Calculated properties

compound, case, theory, remark, result
isolated neutral Mn–Cs diatomic system, "CM-frame energies, classical scattering off the repulsive wall of the lowest electronic state found", scalar-relativistic LDA, not checked against measurements, diffusion cross-section Q⁽¹⁾ at E = 100 eV 4.44 Å²; diffusion cross-section Q⁽¹⁾ at E = 300 eV 2.77 Å²; diffusion cross-section Q⁽¹⁾ at E = 1000 eV 1.50 Å²; diffusion cross-section Q⁽¹⁾ at E = 3000 eV 0.789 Å²
bond scission of adsorbed CCHCCHCH(C)O that gives CCHCCCH(C)O* and H* on ruthenium (10-15), -, harmonic transition-state theory on RPBE//rev-vdW-DF2, -, "log₁₀ of the forward rate constant kf (s⁻¹) at 200 °C 5.8; log₁₀ of the forward rate constant kf (s⁻¹) at 300 °C 7.3; log₁₀ of the forward rate constant kf (s⁻¹) at 400 °C 8.3; log₁₀(k_−1/s⁻¹), reverse step, per site with θ = 1 for each reacting adsorbate, T = 300 °C 7.7"
aqueous cleavage of the Si-Si bond of SiH3-SiH3 (a cluster model of silicon) by F⁻, "extra explicit waters: 3, etchant: 1 M, mechanism: associative", LC-ωPBE-D3(BJ)/SMD//B3LYP-D4, this method missed its lab check; the change with temperature is unreliable, log10(k_Eyring/s⁻¹) per bond at 80 °C with 1 mol/L etchant -4.8
bond breaking in a free CO molecule to give neutral C and O atoms, -, r²SCAN-D4//ωB97X-D3(BJ), not checked against measurements, D_0 10.92 eV
clean m-HfO2(-111), "C atom (in C9H24HfN3; bonded to 3 H and N; C-N 1.46 Å) of the adsorbed product of the step Hf(NEtMe)4 → Hf(NEtMe)3* + NEtMe*, areal coverage of 0.76 per square nanometer", r²SCAN ΔSCF on r²SCAN+rVV10 geometries, "its lab check passed, but had no case like this; the product may have lower forms", "C 1s BE (vs. E_vac of the adsorbate-free surface, one-point calibration to experiment) 290.46 eV"
amorphous In-Ga-Zn oxide (In:Ga:Zn = 3:1:1), "Zn atom (neighbours O at 1.90, 1.91, 1.98 and 2.11 Å; nearest metal In at 3.06 Å; 2.87 Å from the defect) at interstitial H (charge +1; as a hydroxyl; nearest metals In at 2.6 Å, In at 2.7 Å, Zn at 2.9 Å, In at 2.9 Å and In at 3.1 Å)", r2SCAN meta-GGA, "not checked against measurements; a learned potential made the glass; without the cell's charged background, about 0.2 eV higher per unit of positive charge; with the core hole its sign may differ", initial-state chemical shift of the Zn 1s binding energy from its mean in the defect-free film 0.30 eV; initial-state zinc 1s core-electron binding energy minus that of the same atom without the defect 0.42 eV
bare C54-TiSi2(001), "tetrakis(dimethylamido)hafnium adsorbed on a full inhibitor layer of butylphosphonic acid (bound by BuPO3H2 → PC4H10O3* + H*; 3.8 per nm²), 1.57 nm² cell", transition-state theory on r²SCAN+rVV10, not checked against measurements; the slab has a lower form; with estimated vibrations, activation energy of non-dissociative desorption at 250 °C (Arrhenius) 0.74 eV; log10(ν_des / s⁻¹) for desorption of the intact molecule at 250 °C 19.1; log10 k_des (k_des in s⁻¹) for desorption of the intact molecule at 150 °C 10.3; log10 k_des (k_des in s⁻¹) for desorption of the intact molecule at 250 °C 12.0
BCl3 on unpassivated GaAs(110), "coverage 0.74 × 10¹⁴ cm⁻², molecular state", r²SCAN+rVV10, -, adsorbate net charge from Bader analysis -0.47 e; vacuum-level change caused by the adsorbate 0.35 eV
amorphous In-Zn oxide (In:Zn = 1:3), "Zn atom (bonded to 4 O; 2.84 Å from the defect) at an O vacancy (charge +2; the missing O was bonded to 1 In and 4 Zn; nearest metals Zn at 2.0 Å, Zn at 2.0 Å, In at 2.3 Å, Zn at 2.8 Å and Zn at 2.9 Å)", HSE06 on r²SCAN geometries, such values missed their lab check; a learned potential made the glass, nuclear quadrupole coupling constant C_Q of ⁶⁷Zn 24.0 MHz
bare Co(0001), "ordered monolayer of the thiol C8H18S (R-SH → RS* + ½ H2, R = octyl), 3.81 molecules per nm², 1 per cell", BEEF-vdW on rev-vdW-DF2 geometries, not checked against measurements, "per-molecule reaction energy ΔEr (from the uncoated surface and gaseous reactant, ΔEr < 0 favorable) -1.73 eV; bare-substrate work function 5.14 eV"
gallium mononitride (GaN), "point defect Re_{Ga}, total magnetic moment 2 μB for q = +2 and 1 μB for q = +1", r2SCAN meta-GGA, "from an extrapolated curve; such barriers missed their lab check, and real ones can be far lower", "classical barrier to electron trapping by the defect in charge state +2, from configuration-coordinate curves 0.04 eV"
low-density amorphous InGaZnO4 (5.24 g/cm³), "Ga atom (bonded to 4 O; 3.69 Å from the defect) at interstitial H (charge -1; as H on metal; nearest metals Ga at 1.6 Å, Zn at 1.7 Å, In at 3.3 Å, Ga at 3.4 Å and In at 3.4 Å)", r2SCAN meta-GGA, "not checked against measurements; a learned potential made the glass; usually not the lowest form at this charge; without the cell's charged background, about 0.2 eV higher per unit of positive charge; with the core hole its sign may differ", initial-state chemical shift of the Ga 1s binding energy from its mean in the defect-free film 0.07 eV; initial-state gallium 1s core-electron binding energy minus that of the same atom without the defect -0.04 eV
amorphous ternary oxide containing indium and gallium in a mole ratio of 1 to 5, "Ga atom (bonded to 4 O; to 5 O without the defect; 2.07 Å from the defect) at an O vacancy (charge +2; the missing O was bonded to 3 Ga; nearest metals Ga at 2.0 Å, Ga at 2.1 Å, Ga at 2.5 Å, In at 3.0 Å and Ga at 3.3 Å)", r2SCAN meta-GGA, "not checked against measurements; a learned potential made the glass; without the cell's charged background, about 0.2 eV higher per unit of positive charge; with the core hole its sign may differ", initial-state chemical shift of the Ga 1s binding energy from its mean in the defect-free film 0.41 eV; initial-state gallium 1s core-electron binding energy minus that of the same atom without the defect 0.32 eV
gas-phase dissociative electron attachment e⁻ + GaMeBr → GaBr + CH3⁻, -, CCSD(T)//ωB97X-D3(BJ), not checked against measurements, minimum energy thermochemically required for the reaction at 0 K 0.78 eV
dissociative attachment process e + CHFI → I⁻ + CHF in the gas phase, -, CCSD(T)//ωB97X-D3(BJ), not checked against measurements, minimum energy thermochemically required for the reaction at 0 K -0.93 eV
the gas-phase reaction Bi(OEt)3 + NH3 → Bi(NH2)(OEt)2 + EtOH, -, ωB97M-V//PBE0-D3(BJ), not checked against measurements, "reaction enthalpy change, ΔH_rxn (298 K) 35.8 kJ/mol; ΔG (298 K, 1 bar) 28 kJ/mol; ΔG (500 K, 1 bar) 21 kJ/mol; ΔG (700 K, 1 bar) 13 kJ/mol"
clean Cu(111) surface, "reaction [C4H4N]* + Hf(NMe2)4 → NMe2* + [C4H4N]Hf(NMe2)3* (Hf(NMe2)4 = tetrakis(dimethylamido)hafnium) at a full inhibitor layer of pyrrole (bound by pyrrole → C4H4N* + ½ H2; 4.0 per nm²), lateral cell area: 1.48 nm²", r²SCAN+rVV10, -, atoms-in-molecules (AIM) charge of the reacting Cu atom at the transition state 0.24 e; atoms-in-molecules (AIM) charge of the reacting Hf atom at the transition state 2.42 e
splitting of a free WH6 molecule into neutral WH5 and H fragments, -, r²SCAN-D4//ωB97X-D3(BJ), not checked against measurements, D_0 2.72 eV
a-Si3N4 with 4.3 NH2/nm² and 4.3 NH/nm², "reaction [C11H19O2]* + MoO2Cl2 → Cl* + [C11H19O2]MoO2Cl at a full inhibitor layer of 2,2,6,6-tetramethyl-3,5-heptanedione (enol) (bound by Hthd + NH2* → C11H19O2* + NH3; 1.7 per nm²), lateral cell area: 1.16 nm²", r²SCAN+rVV10, "not checked against measurements; from a constrained structure, not a true saddle; its edge-sharing tetrahedra may be unusually reactive; one patch of a glass that a learned potential made; the slab has a lower form", apparent barrier (transition state vs. separated reactants) 2.86 eV; surface reaction barrier starting from the adsorbed state 3.27 eV
clean Mo(110) surface, "reaction InMe3 → InMe2* + Me* (InMe3 = trimethylindium) at a full inhibitor layer of butanethiol (bound by BuSH → C4H9S* + ½ H2; 5.9 per nm²), less one molecule per cell,, 1.54 nm² supercell, gas pressure 10 Pa", transition-state theory on rev-vdW-DF2//r²SCAN+rVV10, "not checked against measurements; from a constrained structure, not a true saddle; other bonds change too; the inhibitors move aside, over an unknown barrier; the top may be a constrained point on the way into the layer; with estimated vibrations", log10 of the back-reaction rate constant in s⁻¹ at 250 °C -3.5
the gas-phase reaction Ti(OtBu)4 + H2S → Ti(OtBu)3(SH) + tBuOH, -, transition-state theory on PBE0-D3(BJ), not checked against measurements; the saddle lies below the separated products; the barrier from the reactants' complex may be much higher, "log10(k′/s⁻¹), with k′ the pseudo-first-order rate constant at 100 Pa co-reactant and 200 °C -1.5; log10(k′/s⁻¹), with k′ the pseudo-first-order rate constant at 100 Pa co-reactant and 300 °C -1.0; log10(k′/s⁻¹), with k′ the pseudo-first-order rate constant at 100 Pa co-reactant and 400 °C -0.6"
clean wurtzite ZnO(10-10), "C atom (in C9H24HfN3; bonded to 3 H and C; one of 3 alike) of the adsorbed product of the step Hf(NEtMe)4 → Hf(NEtMe)3* + NEtMe*, areal coverage of 0.75 per square nanometer", r²SCAN on r²SCAN+rVV10 geometries, the product may have lower forms, "ground-state Bader charge of C 0.03 e; final-state Bader charge of C, including the core-hole charge -1.10 e; Bader electrons gained by the adsorbate upon core-hole creation (overestimates the charge transfer) 0.19; highest minus lowest initial-state C 1s core-level shift (CLS) among like atoms 0.24 eV"
the reaction SiHCl* → SiCl* + H* on Si-terminated IrSi(011) (axes b < a < c), -, RPBE//rev-vdW-DF2, not checked against measurements, ΔE_rxn (species adsorbed separately) -0.05 eV
"gas-phase electron–ScHCl2 collision process yielding the ScCl2⁺ fragment ion, a neutral H atom and 2 free electrons", -, CCSD(T)//ωB97X-D3(BJ), not checked against measurements, minimum energy thermochemically required for the reaction at 0 K 10.19 eV